Calculated properties

- hexagonal K₃Rb₃Te₂S₄ (P-62m): r2SCAN+rVV10 hole effective mass in the ab plane 7.8 m₀, m*h,∥c 0.62 m₀
- monoclinic AgPdSr₄ (C2/c): r2SCAN (remark: elastically unstable) stiffness coefficient c11 43.5 GPa, stiffness coefficient c12 10.6 GPa, stiffness coefficient c13 14.7 GPa, stiffness coefficient c22 34.0 GPa, stiffness coefficient c23 14.4 GPa, stiffness coefficient c33 44.3 GPa
- Sc6In2CO (Fm-3m): r2SCAN reflectivity for light of wavelength 450 nm 50 %, reflectivity for light of wavelength 550 nm 46 %, reflectivity for light of wavelength 633 nm 52 %, reflectivity for light of wavelength 650 nm 52 %
- VCrNiPt (Pmmm): r2SCAN mean Bader atomic volume of vanadium 9.9 Å³, mean Bader atomic volume of chromium 10.6 Å³, mean Bader atomic volume of nickel 12.3 Å³, mean Bader atomic volume of platinum 19.4 Å³
- monoclinic C₁₉H₁₅NOS₂ (P2₁): HSE06 calculated minimum vertical gap between the valence and conduction bands 4.10 eV, calculated band gap with SOC 4.05 eV
- tetragonal Rh₂AgF₁₁ (I4/mcm): r2SCAN bulk elastic modulus 38 GPa
- orthorhombic Fe₄Hf₃Ge₄ (Immm): r2SCAN DOS at the Fermi level (SOC included) 0.41 per eV per atom
- tetragonal Al₈Mn₄Gd (I4/mmm): r2SCAN net magnetic moment μ 0.29 μ_B/atom
- tetragonal AgEu₂Te₄ (P-4m2): r2SCAN+rVV10 shortest Ag–Te bond length 2.79 angstrom, Te–Te nearest-neighbor distance 3.15 angstrom, shortest Eu–Te bond length 3.30 angstrom
- orthorhombic AuFrS (Cmcm): r2SCAN+rVV10 effective mass of electrons 0.45 m₀
- hexagonal SnHf₄C₂Te (P-6m2): r2SCAN centre of gravity of the occupied C 2p states with respect to the Fermi energy -3.92 eV, number of electrons in occupied 5s states per Te atom 1.6, centre of gravity of the occupied Te 5s states with respect to the Fermi energy -12.87 eV, number of electrons in occupied 5p states per Te atom 4.3, centre of gravity of the occupied Te 5p states with respect to the Fermi energy -4.54 eV
- rhombohedral CrSeS (R3m): r2SCAN+rVV10 volume-normalized absorption cross section of a small nanosphere in water (400–700 nm) 13 μm²/μm³, volume-normalized absorption cross section of a small nanosphere in water (700–1350 nm) 10 μm²/μm³